First-principles data

[HSE06] m-HfO2, C_O–C_O, charge -1, spin 1/2, on the O site with 4 Hf at a mean 2.20 Å and the O site with 3 Hf at a mean 2.08 Å, about C1 symmetry, nucleus: Hf with 6 O at 2.10 to 2.20 Å and 1 C at 2.35 Å, 2.93 Å from the atom with the most spin (remark: hardly checked against measurements for such a metal; the orbital term is left out, and may be large; the isotropic part lacks core polarization): isotropic hyperfine coupling constant of ¹⁷⁷Hf = 76.2 MHz, dipolar ¹⁷⁷Hf hyperfine coupling constant T (A∥ = a_iso + 2T) = 6.05 MHz